Simulation summary

* Zn2Rh3Sb [P-3m1], -2.4% strain along [11-20], no Poisson relaxation: r²SCAN mean nearest-neighbour (NN) spacing 2.578 angstrom, minimum first-shell distance around Sb 2.612 angstrom, distance from Sb to its farthest first-shell neighbor 2.665 angstrom
* In4SbSe3 [I4/mmm], ε_biax = +1% in the (001) plane, all other strains zero: r²SCAN mean nearest-neighbour (NN) spacing 2.930 angstrom, minimum first-shell distance around Se 2.892 angstrom, distance from Se to its farthest first-shell neighbor 2.993 angstrom
* HfTaAl [P63/mmc], on the lattice of TiTaAl: r²SCAN mean nearest-neighbour (NN) spacing 2.675 angstrom, average distance from the Hf site to its 11 nearest neighbors 2.843 angstrom
* CaB2Se4 [I4/m], keeping the CaB2S4 lattice: HSE06 mean nearest-neighbour (NN) spacing 2.161 angstrom, average distance from the Se site to its 2 nearest neighbors 2.036 angstrom
* V7Ta [I4/mmm], +3% shear deformation between [001] and [100]: r²SCAN mean nearest-neighbour (NN) spacing 2.564 angstrom, minimum first-shell distance around V 2.538 angstrom, distance from V to its farthest first-shell neighbor 3.165 angstrom
* Ga2Mn3Si [Cmmm], keeping the Mn3Al2Si lattice: r²SCAN mean nearest-neighbour (NN) spacing 2.583 angstrom, average distance from the Ga site to its 12 nearest neighbors 2.627 angstrom
* C18H14O2Se2 [P-1], ε_biax = +3% in the (001) plane, all other strains zero: HSE06+D3 mean nearest-neighbour (NN) spacing 1.173 angstrom, minimum first-shell distance around C 1.083 angstrom, distance from C to its farthest first-shell neighbor 1.427 angstrom
* VNi2AgS4 [P-42m], ε_biax = +2% in the (001) plane, all other strains zero: PBEsol mean nearest-neighbour (NN) spacing 2.247 angstrom, minimum first-shell distance around Ni 2.219 angstrom, distance from Ni to its farthest first-shell neighbor 2.219 angstrom
* Ca3SO6 [R-3], keeping the Ca3SeO6 lattice: r²SCAN mean nearest-neighbour (NN) spacing 1.918 angstrom, average distance from the S site to its 6 nearest neighbors 1.707 angstrom
* SnPbMg2Se2Te2 [P3m1], -3% biaxial strain in the (0001) plane, other dimensions held: HSE06 mean nearest-neighbour (NN) spacing 2.723 angstrom, minimum first-shell distance around Mg 2.531 angstrom, distance from Mg to its farthest first-shell neighbor 2.873 angstrom
* BiEu2Sb2 [Immm], +2% strain along [010], no Poisson relaxation: PBEsol mean nearest-neighbour (NN) spacing 3.220 angstrom, minimum first-shell distance around Bi 3.216 angstrom, distance from Bi to its farthest first-shell neighbor 3.295 angstrom
* VPd5 [Cmmm], -2.4% biaxial strain in the (100) plane, other dimensions held: r²SCAN mean nearest-neighbour (NN) spacing 2.655 angstrom, minimum first-shell distance around V 2.660 angstrom, distance from V to its farthest first-shell neighbor 2.719 angstrom
* TaAg [P4/nmm], on the lattice of TaPd: r²SCAN mean nearest-neighbour (NN) spacing 2.731 angstrom, average distance from the Ag site to its 14 nearest neighbors 2.957 angstrom
* Ge2C3 [Imm2], on the lattice of Si2C3: r2SCAN+rVV10 mean nearest-neighbour (NN) spacing 1.836 angstrom, average distance from the Ge site to the atoms in its nearest-neighbour shell 2.272 angstrom
* Mn4VTi [P-3m1], keeping the TiNbMn4 lattice: PBEsol mean nearest-neighbour (NN) spacing 2.448 angstrom, average distance from the V site to its 16 nearest neighbors 2.782 angstrom
* FeGe2 [I4/mcm], +4.5% shear deformation between [110] and [001]: PBEsol mean nearest-neighbour (NN) spacing 2.472 angstrom, minimum first-shell distance around Ge 2.468 angstrom, distance from Ge to its farthest first-shell neighbor 3.108 angstrom
* PtNiAg4Se4 [Cm], keeping the Na4NiPtSe4 lattice: PBEsol mean nearest-neighbour (NN) spacing 2.498 angstrom, average distance from the Ag site to the atoms in its nearest-neighbour shell 2.907 angstrom
* Pd2ZrZn [P6_3/mmc], keeping the MgZrPd2 lattice: r²SCAN mean nearest-neighbour (NN) spacing 2.700 angstrom, average distance from the Zn site to its 6 nearest neighbors 2.640 angstrom
* ordered TaSe4I0.5Cl0.5 [P1], keeping the Ta2Te8ICl lattice: rev-vdW-DF2 mean nearest-neighbour (NN) spacing 2.593 angstrom, average distance from the Se site to the atoms in its nearest-neighbour shell 2.663 angstrom
* Zn8Y3Ca [R3m], keeping the CaY3Al8 lattice: r²SCAN mean nearest-neighbour (NN) spacing 2.924 angstrom, average distance from the Zn site to its 6 nearest neighbors 2.785 angstrom
* Ni7Hf [P-6m2], +2.4% shear deformation between [1-100] and [0001]: PBEsol mean nearest-neighbour (NN) spacing 2.452 angstrom, minimum first-shell distance around Ni 2.393 angstrom, distance from Ni to its farthest first-shell neighbor 2.683 angstrom
* AgKO2 [Pmmm], ε_biax = -3% in the (001) plane, all other strains zero: HSE06 mean nearest-neighbour (NN) spacing 2.180 angstrom, minimum first-shell distance around O 1.976 angstrom, distance from O to its farthest first-shell neighbor 1.976 angstrom
* ReW2SSe5 [Cm], ε_biax = +3% in the (001) plane, all other strains zero: r2SCAN+D3(BJ) mean nearest-neighbour (NN) spacing 2.474 angstrom, minimum first-shell distance around Re 2.379 angstrom, distance from Re to its farthest first-shell neighbor 2.550 angstrom
* Al2Cu3AgIr2 [R3m], keeping the Ni2AgCu3Al2 lattice: r²SCAN mean nearest-neighbour (NN) spacing 2.478 angstrom, average distance from the Ir site to the atoms in its nearest-neighbour shell 2.648 angstrom
* Mn3CdSe2Te2 [R3m], keeping the CdZn3Se2Te2 lattice: HSE06 mean nearest-neighbour (NN) spacing 2.573 angstrom, average distance from the Mn site to its 4 nearest neighbors 2.609 angstrom
* Ni3Cu5 [P4mm], +2% uniaxial strain along [110], other dimensions held: r²SCAN mean nearest-neighbour (NN) spacing 2.483 angstrom, minimum first-shell distance around Ni 2.468 angstrom, distance from Ni to its farthest first-shell neighbor 2.544 angstrom
* Ni2Si [P6_3/mmc], keeping the Pt2Si lattice: r²SCAN mean nearest-neighbour (NN) spacing 2.495 angstrom, average distance from the Ni site to the atoms in its nearest-neighbour shell 2.779 angstrom
* Ru5Ir [Amm2], on the lattice of Fe5Ir: PBEsol mean nearest-neighbour (NN) spacing 2.449 angstrom, average distance from the Ru site to its 12 nearest neighbors 2.478 angstrom
* CuCaTe2 [P4/mmm], keeping the CaAgTe2 lattice: r²SCAN mean nearest-neighbour (NN) spacing 3.068 angstrom, average distance from the Cu site to its 6 nearest neighbors 3.074 angstrom
* In2Er6N [Fm-3m], keeping the La6In2N lattice: PBEsol mean nearest-neighbour (NN) spacing 2.669 angstrom, average distance from the Er site to the atoms in its nearest-neighbour shell 2.411 angstrom
* 2H-InAs, +4.5% shear deformation between [0001] and [1-100]: r²SCAN mean nearest-neighbour (NN) spacing 2.636 angstrom, minimum first-shell distance around As 2.634 angstrom, distance from As to its farthest first-shell neighbor 2.656 angstrom
* Au4Ag2Cd3 [C2/m], -2.4% biaxial strain in the (010) plane, other dimensions held: r²SCAN mean nearest-neighbour (NN) spacing 2.775 angstrom, minimum first-shell distance around Cd 2.708 angstrom, distance from Cd to its farthest first-shell neighbor 3.020 angstrom